DFT results

| Formula | Symmetry | Case | Functional | Remark | Result | experimental value |
|---|---|---|---|---|---|---|
| TiYB₄ | P6/mmm | at the lattice parameters of YZrB₄ | LDA (VWN) | - | mean density of states in a window of roughly ±0.2 eV centred on E_F 0.290 states/eV per atom | - |
| Ag₃La₂Si | Pmm2 | at the lattice parameters of La₂Pt₃Si | AM05 | - | mean density of states in a window of roughly ±0.2 eV centred on E_F 0.712 states/eV per atom | - |
| AgMo₇ | P4/mmm | - | HSE | - | mean density of states in a window of roughly ±0.2 eV centred on E_F 0.662 states/eV per atom | - |
| Ag3CoAl4 | P4/mmm | - | r²SCAN | - | mean density of states in a window of roughly ±0.2 eV centred on E_F 0.275 states/eV per atom; near-E_F spin polarization 2.62 %; maximum site-projected spin moment 0.969 μB | - |
| ZrNi₂Ge₂ | I4/mmm | - | AM05 | - | mean density of states in a window of roughly ±0.2 eV centred on E_F 0.640 states/eV per atom | - |
| AgCuSn2 | P4/mmm | - | r2SCAN+SOC | - | mean density of states in a window of roughly ±0.2 eV centred on E_F 0.314 states/eV per atom; average band velocity magnitude at E_F 10.03 10⁵ m/s | - |
| VCdAg₂Te₄ | I-42m | uniaxially strained by -0.5% along [001] | r²SCAN | - | mean density of states in a window of roughly ±0.2 eV centred on E_F 0.406 states/eV per atom; near-E_F spin polarization 80.87 %; maximum site-projected spin moment 1.630 μB; strain energy 0.043 meV per atom; applied uniaxial stress (σ > 0 for tension) -0.080 GPa | - |
| TiHf₂C₃ | I4/mmm | - | r2SCAN+SOC | - | mean density of states in a window of roughly ±0.2 eV centred on E_F 0.121 states/eV per atom | - |
| TiNbMo2 | Pm | - | HSE | - | mean density of states in a window of roughly ±0.2 eV centred on E_F 0.806 states/eV per atom; average band velocity magnitude at E_F 4.600 10⁵ m/s | - |
| SnHf₂Mg | P4/mmm | - | vdW-DF-C09 | - | mean density of states in a window of roughly ±0.2 eV centred on E_F 0.778 states/eV per atom; average band velocity magnitude at E_F 4.372 10⁵ m/s | - |
| OsMn₂Si | Pmmm | - | r²SCAN | doubtful | mean density of states in a window of roughly ±0.2 eV centred on E_F 0.387 states/eV per atom; average band velocity magnitude at E_F 3.224 10⁵ m/s; near-E_F spin polarization 99.06 %; maximum site-projected spin moment 3.350 μB | - |
| Al₃Co₂Ni | P4/mmm | - | GGA-PBEsol | - | mean density of states in a window of roughly ±0.2 eV centred on E_F 0.594 states/eV per atom | - |
| Zr₃HfSc | Cm | (001) plane strained biaxially by +2.4% | r2SCAN+rVV10+SOC | - | mean density of states in a window of roughly ±0.2 eV centred on E_F 1.453 states/eV per atom | - |
| Pt₂KAs₂ | I4/mmm | at the lattice parameters of KCo₂As₂ | r2SCAN+rVV10 | - | mean density of states in a window of roughly ±0.2 eV centred on E_F 0.296 states/eV per atom | - |
| PtPbO₄ | Cmmm | - | mBEEF | - | mean density of states in a window of roughly ±0.2 eV centred on E_F 0.165 states/eV per atom | - |
| NbHf₃C₂N₂ | Cmmm | - | DFT-LDA | - | mean density of states in a window of roughly ±0.2 eV centred on E_F 0.291 states/eV per atom | - |
| ZnPdRhCd | F-43m | - | HSE | - | mean density of states in a window of roughly ±0.2 eV centred on E_F 0.149 states/eV per atom; G_H 56.62 GPa; Young's modulus (Voigt–Reuss–Hill average) 150.7 GPa; elastic stiffness coefficient c11 201.3 GPa; elastic stiffness coefficient c12 121.5 GPa; elastic stiffness coefficient c44 71.62 GPa | - |
| AgLa2 | P4/mmm | - | DFT-LDA | - | mean density of states in a window of roughly ±0.2 eV centred on E_F 1.386 states/eV per atom | - |
| Ti2ZrAl6 | P6/mmm | - | WC | - | mean density of states in a window of roughly ±0.2 eV centred on E_F 0.774 states/eV per atom | - |
| RhIrSrSe₆ | P312 | - | r²SCAN | - | mean density of states in a window of roughly ±0.2 eV centred on E_F 0.398 states/eV per atom; G_H 21.90 GPa; Young's modulus (Voigt–Reuss–Hill average) 59.59 GPa; elastic stiffness coefficient c11 123.0 GPa; elastic stiffness coefficient c12 73.82 GPa; elastic stiffness coefficient c13 53.41 GPa | - |
| Ru₃Ta₂La | P4/mmm | - | optB88-vdW | - | mean density of states in a window of roughly ±0.2 eV centred on E_F 0.675 states/eV per atom | - |
| TiVW6 | P4/mmm | - | AM05 | doubtful: the average over energy may be far from the value at the Fermi level itself, and can even change the other way | mean density of states in a window of roughly ±0.2 eV centred on E_F 0.568 states/eV per atom | - |
| HgScAu2Si2 | P-6m2 | +3% biaxial strain in the (0001) plane | WC | - | mean density of states in a window of roughly ±0.2 eV centred on E_F 0.313 states/eV per atom | - |
| Cu₂AuLa | R3m | - | GGA-PBEsol | - | mean density of states in a window of roughly ±0.2 eV centred on E_F 0.624 states/eV per atom; average band velocity magnitude at E_F 4.423 10⁵ m/s; G_H 30.16 GPa; Young's modulus (Voigt–Reuss–Hill average) 81.49 GPa; elastic stiffness coefficient c11 148.2 GPa; elastic stiffness coefficient c12 71.96 GPa | - |
| GaMnGe | P4/nmm | (100) plane strained biaxially by -3.6% | GGA-PBEsol | - | mean density of states in a window of roughly ±0.2 eV centred on E_F 0.592 states/eV per atom; near-E_F spin polarization -58.84 %; maximum site-projected spin moment 1.600 μB; strain energy 26.35 meV per atom; mean in-plane stress σ_∥ (positive = tensile) -9.384 GPa | unstrained GaMnGe (Cu2Sb type, P4/nmm): ordered moment 1.66 μB (for Mn, M(I) site) |
| MgWCl6 | R-3 | - | r2SCAN+SOC | - | mean density of states in a window of roughly ±0.2 eV centred on E_F 1.030 states/eV per atom | - |
| RuLaCa₂Sr | P4/mmm | - | DFT-LDA | - | mean density of states in a window of roughly ±0.2 eV centred on E_F 0.817 states/eV per atom | - |
| PtMoTi₂ | Fm-3m | at the lattice parameters of Hf₂MoPt | r²SCAN | - | mean density of states in a window of roughly ±0.2 eV centred on E_F 0.437 states/eV per atom; average band velocity magnitude at E_F 2.851 10⁵ m/s | - |
| Ga₃AuMg₂ | Pmm2 | - | WC | doubtful | mean density of states in a window of roughly ±0.2 eV centred on E_F 0.315 states/eV per atom | - |
| HfRhNiCu | Pmmm | +0.8% biaxial strain in the (001) plane | HSE | - | mean density of states in a window of roughly ±0.2 eV centred on E_F 0.228 states/eV per atom; average band velocity magnitude at E_F 3.516 10⁵ m/s; strain energy 1.537 meV per atom; mean in-plane stress σ_∥ (positive = tensile) 2.299 GPa | - |
| Ni₄Mo | I4/m | - | r²SCAN | - | mean density of states in a window of roughly ±0.2 eV centred on E_F 0.984 states/eV per atom; polarization-averaged intraband plasma energy 3.255 eV; unscreened plasma energy in the basal plane 2.946 eV; c-axis unscreened plasma energy 3.799 eV; ρ × λ (directional average) 10.89 10⁻¹⁶ Ω m²; (ρλ)_ab 12.34 10⁻¹⁶ Ω m² | - |
| AlGa₂AsSb₂ | I-4m2 | uniaxially strained by -3% along [110] | GGA-PBEsol | - | mean density of states in a window of roughly ±0.2 eV centred on E_F 0.365 states/eV per atom; strain energy 6.693 meV per atom; applied uniaxial stress (σ > 0 for tension) -3.165 GPa | - |